## an O vacancy near the interface of monoclinic ZrO2(001) on amorphous SiO2, 3.5 Å into the amorphous SiO2 from interface 2, at a site bonded to 2 Si, Fermi level at the VBM of monoclinic ZrO2, against O2 molecules
r²SCAN results
remark: one site in one model; a nearby site is lower; a lower state of another sort isn't counted; includes a wider rearrangement of the stack; not checked against measurements
E_f (q = +2): 2.28 eV

## Hf0.5Zr0.5O2:(La,H) in the polar Pca2₁ phase, 6.25% cation-site La and 3.12% anion-site H, zero external stress, random alloy modelled by one Hf15Zr15La2O62H2 SQS
r2SCAN+rVV10 results
mean Born effective charge on La atoms: 4.18 e
mean Born effective charge on Hf atoms: 5.23 e
mean Born effective charge on Zr atoms: 5.29 e
mean Born effective charge on O atoms: -2.65 e
mean Born effective charge on H atoms: -0.95 e